amorphous SiO2 with 4.1 OH per nm², reaction O-H* + Hf(MeCp)2Me(OMe) → O-Hf(MeCp)2(OMe)* + CH4 (Hf(MeCp)2Me(OMe) = methoxo(methyl)bis(methylcyclopentadienyl)hafnium) at a full inhibitor layer of (dimethylamino)trimethylsilane (bound by SiMe3(NMe2) + H* → SiC3H9* + C2H7N; 2.8 per nm²), less one molecule per cell,, 1.45 nm² cell, gas at 10 Pa
functional: transition-state theory on ωB97M-V//r2SCAN+rVV10
remark: not checked against measurements; one patch of a glass that a learned potential made; the slab has a lower form; with estimated vibrations
log10 of the net rate per site in s⁻¹ at 150 °C, ignoring competing reactions: -6.8
log10 of the net rate per site in s⁻¹ at 250 °C, ignoring competing reactions: -6.2
log10 of the net rate per site in s⁻¹ at 350 °C, ignoring competing reactions: -5.8

[Zn(NO3)2(H2O)4] dissolved in water, octahedral, singlet, ligand bound by 2 O; ligand, in any protonation state: nitrate
functional: ωB97M-V/SMD//B3LYP-D4 with 12 explicit outer waters
summed IAO partial charge of the outer waters: 0.13 e

atomic Cl adsorbed on Ru(0001), with a full layer of H in fcc hollows, coverage 0.99 per nm²
functional: RPBE
shortest bond from adsorbate Cl to surface Ru: 2.56 Å

amorphous phase of TiB2, without spin
functional: PBEsol on rescaled r2SCAN cells
remark: not checked against measurements; a learned potential made the glass
ρm: 4.24 g cm⁻³

Zn_Al at the Σ5 (310)[001] STGB of CsCl-type RuAl, substituting for Al 0.9 Å from the boundary plane, one solute atom per 0.84 nm²
functional: DFT (r2SCAN)
remark: not checked against measurements
energy of the segregated solute minus that of the solute on a substitutional site in bulk RuAl: -0.46 eV

gas-phase ion-pair formation e⁻ + SnMe2F2 → SnMeF2⁻ + CH3⁺ + e⁻
functional: B2GP-PLYP-D3(BJ)//ωB97X-D3(BJ)
remark: not checked against measurements
thermodynamic threshold energy at 0 K: 9.79 eV

an isolated pair of neutral Cu and Tc atoms, lowest electronic state found, classical scattering by the repulsive part of the potential, by centre-of-mass energy
functional: scalar-relativistic LDA
remark: not checked against measurements
momentum-transfer cross section at 100 eV: 3.84 Å²
momentum-transfer cross section at 300 eV: 2.45 Å²
momentum-transfer cross section at 1000 eV: 1.39 Å²
momentum-transfer cross section at 3000 eV: 0.755 Å²

bixbyite In2O3, O-site C paired with an O vacancy, charge +1, spin 1/2, about C1 symmetry, nucleus: In with 1 C at 2.11 Å and 4 O at 2.11 to 2.26 Å, 2.11 Å from the atom with the most spin
functional: hybrid DFT (HSE06)
remark: this charge is never the stable one
¹¹⁵In nuclear quadrupole coupling constant: -463 MHz
asymmetry parameter η: 0.51
Voronoi spin population of the atom: -0.006 electrons
Ns↑ − Ns↓ in the atom's PAW sphere: -0.012 electrons
site-projected net spin of p character (PAW sphere): -0.003 electrons
Nd↑ − Nd↓ in the atom's PAW sphere: 0.005 electrons

wurtzite BeO (P63mc), Si on Be's site
functional: DD-RSH-CAM
remark: not converged with the cell's size; the host's gap may be too wide
(2-/4-) level relative to the valence band maximum: 9.81 eV
(2-/4-) level's depth below the conduction band minimum: 1.87 eV

(110)-oriented rutile SnO2 with a bare surface, reaction Sn(OCH3)* + CH3OH(g) → Sn(OCH3)2* + H* (on O) at a top Sn atom (originally bonded to 5 O), 1.29 nm² cell
functional: rev-vdW-DF2//r2SCAN+rVV10
remark: not checked against measurements; a state may be metastable; sensitive to the slab's thickness
reaction energy for uptake of the ligand: -0.12 eV

freestanding Hf0.5Zr0.5O2 membrane with (100) faces and 2 cation layers, derived from the polar oIII polymorph (Pca2_1), polar axis c, Hf and Zr in alternate planes, with 2 × (O replaced by 2 F) on each face per 26 Å² cell
functional: one-shot HSE06 on r2SCAN+rVV10 orbitals and geometries
remark: not checked against measurements; rough, as the bare film leaves this phase
ΔE_rxn per O exchanged for 2 F (clean-slab reference, HF consumed, H2O formed, negative if favored): -1.863 eV

scandium-doped wurtzite AlN (29.2% of cation sites), stress-free, one quasi-random Al34Sc14N48 cell, single domain
functional: hybrid DFT (HSE06)
piezoelectric charge constant d33: 17.2 pm/V
piezoelectric charge constant d31: -6.3 pm/V
piezoelectric charge constant d15: -2.4 pm/V
film piezoelectric modulus d33,f under substrate clamping, along c: 10.04 pm/V

gas-phase reaction Hf(CH3O)3Cp + Si(NH2)4 → Hf(CH3O)3(NH2) + Si(NH2)3(cyclo[CHCHCHCHCH]), second reactant: a molecular model of an amino group; surface modeled: silicon nitride
functional: ωB97X-D3(BJ)
reaction entropy change ΔS at 298 K and a pressure of 1 bar: 53.1 J/(mol K)
ΔZPE of reaction: -10.2 kJ mol⁻¹

amorphous In-Zn oxide (In:Zn = 1:1), In atom (bonded to 5 O; 2.60 Å from the defect) at an O vacancy holding two H (charge +2; as one H on metal and a hydroxyl; the missing O was bonded to 3 In and 1 Zn; nearest metals Zn at 1.9 Å, In at 2.2 Å, In at 2.2 Å, In at 2.7 Å and Zn at 3.3 Å)
functional: DFT (r2SCAN)
remark: not checked against measurements; a learned potential made the glass; the structure isn't a minimum in HSE06; without the cell's charged background, about 0.2 eV higher per unit of positive charge; with the core hole its sign may differ
In 1s binding energy shift without final-state effects, relative to the In average in the defect-free film: 0.45 eV
initial-state contribution to the In 1s binding energy shift, referenced to the same atom with no defect present: 0.13 eV

fluorinated (001) surface of monoclinic HfO2 with a bridging F coverage of 7.6 nm⁻², O atom (bonded to H and C, and to Hf of the surface; donating an H bond to O) of intact adsorbed MeOH, coverage 0.95 per nm²
functional: HSE06 ΔSCF on r2SCAN+rVV10 geometries
remark: not checked against measurements; one of several forms of this termination; the surface is metastable, as it has a lower form
O 1s XPS chemical shift referenced to gaseous methanol (O bonded to H and C): 0.33 eV

gas-phase reaction HF + cyclo[NHSiH2NHSiH2] → NH2SiH2NHSiH2F, second reactant: a molecular model of a silazane ring of two Si; surface modeled: silicon nitride
functional: ωB97X-D3(BJ)
net atomic charge on the product's reaction-site Si from Hirshfeld population analysis: 0.44 e

rock-salt ZrC (Fm-3m), r2SCAN structure
functional: LAK
areal ballistic conductance for transport normal to the (001) plane: 0.218 ×10¹⁵ S/m²
areal ballistic conductance for transport normal to the (110) plane: 0.230 ×10¹⁵ S/m²
areal ballistic conductance for transport normal to the (111) plane: 0.241 ×10¹⁵ S/m²

gas-phase reaction CoCl2(NCMe) → CoCl2 + MeCN, NCMe: acetonitrile
functional: a collision-limit estimate on CCSD(T)//PBE0-D3(BJ)
remark: not checked against measurements
upper bound on log10(k∞/s⁻¹) at 200 °C: 6.3
upper bound on log10(k∞/s⁻¹) at 300 °C: 7.9
upper bound on log10(k∞/s⁻¹) at 400 °C: 9.1

Mn–Zn pair (neutral atoms, isolated), lowest electronic state found, spin-unrestricted
functional: scalar-relativistic MP2
remark: unlike r2SCAN's
difference between the numbers of majority- and minority-spin electrons at 0.9 Å: 1
difference between the numbers of majority- and minority-spin electrons at 1.4 Å: 5
difference between the numbers of majority- and minority-spin electrons at 1.5 Å: 5

HfSi2 (#63), C at an interstitial site
functional: RPBE + defect scattering theory
remark: not checked against measurements
direction-averaged residual resistivity per atomic percent in the dilute limit: 39.7 μΩ cm per at.%

amorphous HfOF2, ligand transfer F* + Hhfac → hfac* + HF, which hands hfac to a top Hf atom (originally bonded to 6 F), 1.39 nm² cell
functional: r2SCAN+rVV10
remark: one site of one small amorphous model
O-Hf separation at the saddle point (bond formed in the reaction): 2.14 Å
H-F separation at the saddle point (bond formed in the reaction): 1.20 Å
r(H-O) at the TS, bond broken: 1.15 Å
F-Hf distance at the transition state, a bond that the reaction breaks, shorter of two: 2.19 Å
F–Hf distance at the saddle point, longer of two bonds broken by the reaction: 2.72 Å
ν_imag of the transition state (lower bound): 104 cm^-1

gaseous GeH2(iPr), name: dihydrido(isopropyl)germanium
functional: CCSD(T)//ωB97X-D3(BJ)
remark: not checked against measurements
IE_v: 7.93 eV
first adiabatic ionization energy: 7.10 eV
vertical electron affinity EA_v: 0.92 eV
adiabatic electron affinity Eea: 1.53 eV
VDE of the anion: 2.04 eV

amorphous Si3N4 film surface with NH2 and NH site densities of 4.3 and 4.3 nm⁻², respectively, Mo(CO)6 adsorbed on a full inhibitor layer of benzenethiol (bound by PhSH + NH2* → C6H5S* + NH3; 3.4 per nm²), less one molecule per cell,, 1.16 nm² cell
functional: rev-vdW-DF2//r2SCAN+rVV10
remark: not checked against measurements; one patch of a glass that a learned potential made; the slab has a lower form
adsorption energy of the intact molecule, negative when bound: -0.40 eV

gas-phase reaction CH3CH(CH3)NCHCH3 → CH3CHCH3 + CH3CHN
functional: a collision-limit estimate on r2SCAN-D4//PBE0-D3(BJ) with Lindemann falloff
remark: not checked against measurements
common logarithm of an upper bound to k in s⁻¹ at 300 °C, N2 bath gas at 100 Pa: -4.8

monolayer penta-PdS2 (free-standing) containing P_S
functional: hybrid DFT (HSE06)
remark: a charge is only barely stable
favoured charge state q for EF in the middle of the gap: 0.00 e
highest thermodynamically stable charge state: 1 e
minimum stable charge state: -1 e

polar orthorhombic (Pca21) HfO2 with Ce on 12.5% of the cation sites, (111) film at 0% biaxial strain, one quasi-random Hf28Ce4O64 cell, single domain, axis 1 the long one and 3 along the polarization as counted from fluorite
functional: DFT (r2SCAN)
remark: not checked against measurements
elastic constant C11: 350 GPa
elastic constant C22: 395 GPa
elastic constant C33: 391 GPa
elastic constant C23: 137 GPa
elastic constant C13: 112 GPa
elastic constant C12: 141 GPa

InPt5As (#123), r2SCAN structure
functional: hybrid DFT (HSE06)
average Fermi velocity: 9.43 ×10⁵ m/s

zinc-blende CdTe (F-43m)
functional: DFT (PBEsol)
Cd-Te bond length (4 nearest Te atoms): 2.81 Å
Cd–Te bond-stretching stiffness for each of the 4 Te atoms closest to Cd: 3.4 eV/Å²

monoclinic P21/c HfO2 with 12.5% cation-site La doping and 3.12% of O sites vacant for charge compensation, clamped to the polar phase's (001) plane at -2% biaxial strain, in its own lowest orientation, one quasi-random Hf28La4O62 cell
functional: DFT (PBEsol)
remark: not checked against measurements
shortest lattice parameter of the pseudocubic cell: 4.989 Å
bpc (apc ≤ bpc ≤ cpc): 5.156 Å
longest pseudocubic lattice constant: 5.429 Å

Rb–In pair (neutral atoms, isolated), lowest electronic state found, classical scattering by the repulsive part of the potential, by centre-of-mass energy
functional: scalar-relativistic ωB97M-V
remark: not checked against measurements
momentum-transfer cross section at 100 eV: 5.21 Å²
momentum-transfer cross section at 300 eV: 3.20 Å²
momentum-transfer cross section at 1000 eV: 1.79 Å²
momentum-transfer cross section at 3000 eV: 0.937 Å²

low-density amorphous InGaZnO4 (5.53 g/cm³), O atom (bonded to 2 Ga and 1 Zn at 1.84 to 1.98 Å), defect-free, quenched sample 4
functional: HSE06 on r2SCAN geometries
remark: such values missed their lab check; a learned potential made the glass
¹⁷O C_Q: 5.15 MHz

gas-phase ion-pair formation e⁻ + V(NMe2)2 → V(NMe2)⁺ + NMe2⁻ + e⁻
functional: PBE0-D3(BJ)//ωB97X-D3(BJ)
remark: not checked against measurements
thermodynamic threshold energy at 0 K: 8.85 eV